Simulation summary

At the r²SCAN+D3(BJ) level, the As(Se) defect (site 2 of 2) in LaLuCu2O2Se2 (P4mm) (1 in 8) shows a substitution energy of 1.3 eV.
According to mBEEF, the Sn(Ag) defect (site 1 of 2) in 4H-silver (1 in 36) (remark: doubtful: it includes the strain energy of another functional's geometry) has a substitution energy of -0.5 eV.
According to MACE-MPA-0 (machine-learned potential), substitutional vanadium on the mercury site (site 2 of 4) in Hg8STe7 (Fmm2) (1 in 16) has a substitution energy of 0.7 eV.
At the PBEsol level, the Hg(Cd) defect in Sr2CdO3 (Imm2) (1 in 5) shows a substitution energy of 1.1 eV.
According to HSE06, the Hf(Zn) defect in zinc tin antimonide (I-42d) (1 in 8) (remark: doubtful: it includes the strain energy of another functional's geometry) has a substitution energy of 1.8 eV.
At the HSE06 level, O substituting for B in Ba2Pt6BGe (R-3m) (1 in 4) (remark: doubtful) shows a substitution energy of 0.4 eV.
According to PBEsol, Rb substituting for Ba (10-fold site) in Ba3AlO5 (I4/mcm) (1 in 24) has a substitution energy of 4.4 eV.
At the HSE06 level, the Ni(Co) defect (next to 2 Cu and 6 Sn) in Co2AuCu3Sn6 (P312) (1 in 6) (remark: doubtful: it includes the strain energy of another functional's geometry) shows a substitution energy of -1.0 eV.
According to SevenNet-l3i5 (machine-learned potential), the Ge(P) defect in KInP2S7 (C2) (1 in 6) has a substitution energy of 0.3 eV.
At the AM05 level, the Zr(Hf) defect in HfNi2Cu (I4/mmm) (1 in 8) (remark: doubtful: it includes the strain energy of another functional's geometry) shows a substitution energy of 0.2 eV.
At the PET-OMat-S (machine-learned potential) level, the Zn(N) defect in copper(I) tetracyanoborate (P-43m) (1 in 16) shows a substitution energy of 5.1 eV.
According to PBEsol, the Ga(Si) defect (next to 4 Ni and 6 V) in VNiSi (P3m1) (1 in 12) has a substitution energy of 0.6 eV.
According to PET-MAD-S 1.6 (machine-learned potential), the I(Te) defect in Cu3NiTe4 (P-43m) (1 in 16) has a substitution energy of -0.1 eV.
According to rev-vdW-DF2, Pb substituting for Mg (next to 9 In and 3 Mg) in Mg4In3 (P63/m) (1 in 16) (remark: doubtful: it includes the strain energy of another functional's geometry) has a substitution energy of 0.4 eV.
At the PET-OMAD-S (machine-learned potential) level, the Cu(Ga) defect in SC16 gallium arsenide (Pa-3) (1 in 32) shows a substitution energy of 1.0 eV.
According to HSE06, the Sn(Se) defect in stannite copper zinc germanium selenide (I-42m) (1 in 16) (remark: doubtful: it includes the strain energy of another functional's geometry) has a substitution energy of 2.6 eV.
At the PET-MAD-S 1.6 (machine-learned potential) level, the Sn(Ga) defect in GaBPAs (R3m) (under -1.2% of biaxial strain in the (0001) plane (on the ordered crystal's own axes), 1 in 7) shows a substitution energy of 1.5 eV.
According to PBEsol, the Sn(Sc) defect in Ra2ScCuO4 (P4/mmm) (1 in 4) has a substitution energy of 6.0 eV.
According to r2SCAN, the In(Ti) defect (site 1 of 2) in NbTi2SnS8 (C2) (1 in 8) (remark: doubtful: it includes the strain energy of another functional's geometry) has a substitution energy of 2.8 eV.
According to mBEEF, P substituting for Se in Hg4SeTe3 (Pmn21) (1 in 4) (remark: doubtful: it includes the strain energy of another functional's geometry) has a substitution energy of 1.2 eV.
At the PBEsol level, the Br(S) defect (next to 3 Hf and 3 Zr) in HfZr3C2S2 (P3m1) (1 in 8) shows a substitution energy of 2.1 eV.
At the HSE06 level, As substituting for Si in Ta2RuSi2 (C2/m) (1 in 12) (remark: doubtful: it includes the strain energy of another functional's geometry) shows a substitution energy of 1.2 eV.
According to rev-vdW-DF2, the Ta(Pt) defect (site 1 of 2) in Pt3Al (I4/mcm) (1 in 24) (remark: doubtful: it includes the strain energy of another functional's geometry) has a substitution energy of -0.4 eV.
According to SevenNet-l3i5 (machine-learned potential), the S(C) defect (site 2 of 3) in Zr8C5N3 (R-3m) (1 in 10) has a substitution energy of -0.6 eV.
According to PET-OMAD-S (machine-learned potential), the Cd(Ga) defect (site 2 of 3) in Mg2NiGa8 (Cmmm) (1 in 24) has a substitution energy of 0.1 eV.
According to r2SCAN, the Mg(Sc) defect in discandium carbide (P-3m1) (1 in 18) has a substitution energy of 1.0 eV.
At the HSE06 level, the P(B) defect in Mg2Ir5B2Ge (P4/mbm) (1 in 8) (remark: doubtful: it includes the strain energy of another functional's geometry) shows a substitution energy of 1.1 eV.
According to MACE-MPA-0 (machine-learned potential), the Mn(Co) defect in Co2HfSi2 (I4/mmm) (1 in 10) has a substitution energy of 0.7 eV.
According to r2SCAN, the Hf(Cu) defect in BaCu2O2 (I41/amd) (1 in 12) has a substitution energy of 0.2 eV.
At the MACE-MPA-0 (machine-learned potential) level, the Mg(Zr) defect (6-fold site) in hexagonal zirconium monoxide (1 in 18) shows a substitution energy of -0.8 eV.
At the HSE06 level, Ca substituting for Cd in CdIn2O4 (I41/amd) (1 in 4) (remark: doubtful: it includes the strain energy of another functional's geometry) shows a substitution energy of -3.8 eV.
According to GAM, I substituting for Te in MgPd7Te2 (Fmmm) (1 in 6) (remark: doubtful: it includes the strain energy of another functional's geometry) has a substitution energy of 0.8 eV.